the transition state for diffusion of O into the Si-terminated hexagonal MoSi2(10-11) surface (1.4 O atoms per nm², between the lowest-energy site up to 2.15 Å below the surface and the lowest-energy site 2.15–4.3 Å below it) was studied in rev-vdW-DF2, where its lower of the two O vibrational frequencies perpendicular to the path (host atoms fixed) equals 270 1/cm and its ν$_⊥$(O) (higher of two modes perpendicular to the path, fixed host) equals 759 1/cm.